Simulation summary

Task: estimate the DFT (PBEsol) result for Co3In12Ni [Amm2].
Answer: heat of formation -0.07 eV/atom

Task: estimate the DFT (r2SCAN) result for AlCuSSe [Cc].
Answer: heat of formation -0.87 eV/atom

Task: estimate the optB86b-vdW result for ZrCd3 [Pm-3m] (remark: doubtful: it includes the strain energy of another functional's geometry).
Answer: heat of formation -0.13 eV/atom

Q: What does hybrid DFT (HSE06) give for RuSSb [P2_1]?
A: The heat of formation is -0.60 eV/atom.

Q: What does DFT (r2SCAN) give for Cr5V [Cmmm] (remark: doubtful: the reference from which the result counts may be unsound)?
A: The heat of formation is 0.17 eV/atom.

Q: What does SevenNet-l3i5 (machine-learned potential) give for Ti4PtZn [P4/mmm]?
A: The heat of formation is -0.49 eV/atom.

Task: estimate the SCAN+rVV10 result for Co5V [Cmmm] (remark: doubtful: it includes the strain energy of another functional's geometry).
Answer: heat of formation -0.06 eV/atom

Task: estimate the optB88-vdW result for VPO5 [P4/nmm].
Answer: heat of formation -2.47 eV/atom
In experiments on VPO5 (phase not stated), the formation enthalpy is -1658.5 kJ/mol (298 K).

Q: What does DFT (PBEsol) give for AgMnSe2 [P-3m1]?
A: The heat of formation is -0.23 eV/atom.

Q: What does hybrid DFT (HSE06) give for Au3In2Sb [Cmcm] (remark: doubtful: it includes the strain energy of another functional's geometry)?
A: The heat of formation is -0.18 eV/atom.

Task: estimate the MS0 result for a 2D sheet of PtSe3TaTe [Cm] (1L) (remark: doubtful: it includes the strain energy of another functional's geometry).
Answer: heat of formation -0.44 eV/atom

Q: What does hybrid DFT (HSE06) give for In3GaTeS3 [Pm] (remark: doubtful: it includes the strain energy of another functional's geometry)?
A: The heat of formation is -0.51 eV/atom.

Task: estimate the BEEF-vdW result for Au2CuPd2 [C2/m] (remark: doubtful: it includes the strain energy of another functional's geometry).
Answer: heat of formation -0.08 eV/atom

Q: What does r²SCAN+D3(BJ) give for a 2D sheet of Nb2PdS4Se2 [C2/m] (1L)?
A: The heat of formation is -0.88 eV/atom.

Task: estimate the BEEF-vdW result for Hf3Nb3Sn2 [R-3] (remark: doubtful: it includes the strain energy of another functional's geometry).
Answer: heat of formation -0.17 eV/atom

Q: What does PET-OMat-S (machine-learned potential) give for As2In8P5Sb [Amm2]?
A: The heat of formation is -0.20 eV/atom.